* amorphous HfO2 on amorphous Al2O3, Hf atom (bonded to 6 O at 2.00 to 2.44 Å and 1 Hf at 3.60 Å; 1.9 Å from the defect's centre; 3.7 Å into the amorphous HfO2 from the interface) at an O vacancy (charge 0; 4.1 Å into the amorphous HfO2 from the interface) in a stack: r2SCAN ΔSCF on HSE06 geometries (remark: atoms' shifts narrowly missed their lab check; one small model of the interface; the frozen core made Hf's shifts 21% too large in test molecules) core-level shift (CLS) of Hf 4f from its mean binding energy inside the pristine (defect-free) amorphous HfO₂ -0.83 eV
* gaseous AlMe2(SH), name: dimethyl(sulfanyl)aluminium: ωB97M-V//ωB97X-D3(BJ) energy of the optimised cation relative to the vertically ionised molecule -0.57 eV
* (10-10) surface of β-Si₃N₄ with NH₂ and NH coverages of 4.5 and 4.5 nm⁻², Cl atom (in Cl3Hf; bonded to Hf; accepting an H bond from N; one of 2 alike) of the adsorbed product of the step N-H* + HfCl4 → N-HfCl3* + HCl, adsorbed at a surface density of 0.76 × 10¹⁴ per cm²: r2SCAN on r2SCAN+rVV10 geometries (remark: the product may have lower forms) net Bader charge of the chlorine atom in the ground state -0.71 e, final-state Bader charge of Cl, including the core-hole charge 0.04 e, core-hole-induced increase in the adsorbate's Bader electron count (overestimates CT) 0.20, range (max − min) of Cl 2p3/2 shifts over like atoms in the initial-state approximation 0.09 eV
* tetragonal Al₃Hf (I4/mmm, No. 139), hafnium self-interstitial, D0_22 phase, most stable open-site configuration found, dumbbells excluded: RPBE + dilute-defect thermodynamics (remark: not checked against measurements) effective defect formation energy E_f,eff from the local Arrhenius slope of concentration at 300 °C, stoichiometric compound 3.49 eV, effective defect formation energy E_f,eff from the local Arrhenius slope of concentration at 300 °C, off-stoichiometric with 0.2 at.% excess Al 4.95 eV, effective defect formation energy E_f,eff from the local Arrhenius slope of concentration at 300 °C, off-stoichiometric with 0.2 at.% excess Hf 2.76 eV
* gas-phase dissociative electron attachment e⁻ + PEt2 → PEt⁻ + C2H5: r2SCAN-D4//ωB97X-D3(BJ) (remark: not checked against measurements) thermochemical threshold at 0 K 1.88 eV
* H₂O* dissociation into OH* + H* on ScSi(010) (Sc/Si termination, c < a < b setting): r2SCAN+rVV10//rev-vdW-DF2 (remark: not checked against measurements) reaction energy relative to isolated adsorbed species, without coadsorbate interactions -1.40 eV
* reaction cyclo[CCCHCHCH]* → CHCHCHCC* on Ni-terminated δ-Ni2Si(100) (axes b < a < c): rev-vdW-DF2 (remark: this method missed its lab check) reaction barrier measured from the adsorbed reactant 1.30 eV
* cubic aluminum antimonide (F-43m, No. 216), intrinsic SF on (111), electron concentration 10×10²⁰ cm⁻³: HSE06 on r2SCAN geometries (remark: not checked against measurements; the cell has little or no gap) fault energy per unit area 18.3 mJ/m²
* unsupported 4-cation-layer (010) slab cleaved from ferroelectric o-Hf₀.₅Zr₀.₅O₂ (Pca21), c-axis polarization, alternating hafnium and zirconium planes, H₂O uptake of 2 per 27 Å² per side: r2SCAN+rVV10 (remark: not checked against measurements) effective coordination number (ECN) in cation layer 1 from the surface, top and bottom averaged 6.8, effective coordination number (ECN) in cation layer 2 from the surface, top and bottom averaged 6.8
* Cu₂O(100) with 5.6×10¹⁴ cm⁻² bridging OH (copper native oxide model), reaction O-H* + Ti(NMe2)4 → O-Ti(NMe2)3* + HNMe2 (Ti(NMe2)4 = tetrakis(dimethylamido)titanium), in-plane cell area 1.43 nm²: r2SCAN+rVV10 final-state (FS) bond length of the new Ti–O bond 1.83 Å
* nitrogen incorporated in place of oxygen in an amorphous In-Zn-O network (In-to-Zn ratio of 5 to 1), at the oxygen site whose three bonds to indium measured 2.09, 2.14 and 2.19 Å before defect formation: HSE06 (remark: a learned potential made the glass; not checked against measurements, and a related check on crystals missed; the RPA puts such levels lower in energy; one site in one model) trap depth Ec − Et (+1/−1) -0.17 eV
* trilayer MoSe₂–WSe₂–WSe₂ stacked AbA–CaC–AcA from the bottom up, sites labeled bottom to top, uppercase for anions and lowercase for cations, strained to the same lattice parameter: rev-vdW-DF2 (remark: not checked against measurements) cell parameter a 3.297 Å, Eb per interface 22.76 meV/Å^2, potential step ΔV (upper minus lower vacuum) 94.9 mV, out-of-plane 2D polarization (positive upward) 0.840 pC/m
* gas-phase reaction MoEt6 + NH3 → MoEt5(NH2) + C2H6: transition-state theory on ωB97M-V//PBE0-D3(BJ) (remark: not checked against measurements; the barrier from the reactants' complex may be much higher) log10 of the pseudo-first-order rate coefficient (s⁻¹) at 200 °C under 100 Pa of the co-reactant -8.6, log10 of the pseudo-first-order rate coefficient (s⁻¹) at 300 °C under 100 Pa of the co-reactant -6.6, log10 of the pseudo-first-order rate coefficient (s⁻¹) at 400 °C under 100 Pa of the co-reactant -5.2
* amorphous oxide with a metal composition of In:Ga:Zn = 4:2:3, O atom (bonded to 3 In and 1 Zn at 1.98 to 2.19 Å), no defects, quench #4: r2SCAN with semicore states (remark: such values missed their lab check; a learned potential made the glass) ¹⁷O quadrupolar coupling constant C_Q -2.78 MHz
* substitutional P on Si sites at the (131) twin boundary in C54 TiSi₂, 1.37 solute atoms per nm², with a the shortest axis and c the longest: PBEsol (remark: not checked against measurements) segregation energy at the most favourable site relative to the corresponding bulk TiSi₂ site, negative if bound -0.08 eV
* atomic Br adsorbed on Ru(0001), with a quarter layer of O in hcp hollows (2×2), coverage 0.99 per nm²: r2SCAN+rVV10 Bader net charge on the adsorbed molecule or its fragments -0.31 e, adsorbate-induced work-function shift, Δφ -0.18 eV, absolute net spin population of the adsorbate from Hirshfeld analysis 0.00 μ_B